DFT results

Task: estimate the r²SCAN result for Be₄IrGa (F4̄3m).
Answer: calculated direct band gap 0.720 eV

Q: What does BLYP give for Ba2NF (R-3m)?
A: The calculated direct band gap is 1.280 eV.

Task: estimate the GGA-PBEsol result for Cd₆Zn₂SSe₇ (P3m1) (+4.5% biaxial strain parallel to (0001)).
Answer: calculated direct band gap 0.575 eV

Q: What does N12-SX give for KMgRhCl₆ (P312) (same cell size and shape as RbMgRhCl₆)?
A: The calculated direct band gap is 3.758 eV.

Task: estimate the revPBE0 result for LiLa₂AuO₂Se₂ (P4̄m2) (under biaxial strain of +2.4% in the (001) plane, other dimensions fixed).
Answer: calculated direct band gap 2.749 eV

Q: What does HSE06 give for BaSrPb₄Te₆ (C2/m) (ε = -3.6% along [010], all other strain components zero)?
A: The calculated direct band gap is 1.743 eV.

Task: estimate the HSE06 result for CsKPbF₆ (P312).
Answer: calculated direct band gap 5.873 eV

Task: estimate the HSE06 result for LuAuTe₂ (R3̄m) (same cell size and shape as ScAuTe₂).
Answer: calculated direct band gap 1.838 eV

Task: estimate the HSE06 result for In3Al2P4Sb (R3m).
Answer: calculated direct band gap 1.090 eV

When unstrained InSe (rhombohedral, R3m) is measured, the smallest direct gap is 1.35 eV.
Task: estimate the DD-RSH-CAM result for gamma-indium monoselenide ([11̄00]–[0001] shear strain: +3%).
Answer: calculated direct band gap 1.471 eV

Q: What does r²SCAN give for CaZnSi₂N₄ (I4̄)?
A: The calculated direct band gap is 3.554 eV.

Q: What does HSE06 give for RbKZn2P2 (P-3m1)?
A: The calculated direct band gap is 1.498 eV and the hole effective mass mh* harmonically averaged over directions is 0.233 m_0.

Q: What does HSE06 give for Ga₅Al₂SbAs₆ (R3m)?
A: The calculated direct band gap is 0.574 eV.

Task: estimate the LDA result for GaBr₂Cl (P1).
Answer: calculated direct band gap 2.702 eV

Q: What does PBEsol+D3(BJ) give for SrCa₂As₂ (P3̄m1) (+1.2% biaxial strain parallel to (0001))?
A: The calculated direct band gap is 1.524 eV.

Task: estimate the HSE06 result for MgIn₂GeN₄ (I4̄2m) (-0.5% biaxial strain parallel to (100)).
Answer: calculated direct band gap 1.994 eV, strain-induced change in total energy 0.422 meV/atom and average in-plane normal stress (+ tensile, − compressive) -1.007 GPa

Task: estimate the N12-SX result for MgCd4ZnSe6 (P3m1).
Answer: calculated direct band gap 1.853 eV

Task: estimate the HSE06 result for Cs₃RbS₂ (P4̄m2) (at a pressure of 0.5 GPa).
Answer: calculated direct band gap 2.935 eV

Task: estimate the DD-r2SCANH result for KTlI₂ (R3m).
Answer: calculated direct band gap 4.663 eV

Task: estimate the GGA-PBEsol result for Ba₄Hf₃O₁₀ (I4/mmm) (at a pressure of 2 GPa).
Answer: calculated direct band gap 3.603 eV

Q: What does r²SCAN give for Cd₄MgHgSe₅Te (Cm)?
A: The calculated direct band gap is 0.871 eV.

Task: estimate the HISS result for TaAsO (P21/c) (remark: doubtful).
Answer: calculated direct band gap 0.762 eV

Q: What does BLYP give for RbAgCaH₄ (I4mm) (same cell size and shape as RbKCaH₄)?
A: The calculated direct band gap is 2.180 eV.

Q: What does GW (G0W0@HSE06) give for Cs₂SrZnBr₆ (Fm3̄m)?
A: The calculated direct band gap is 5.675 eV.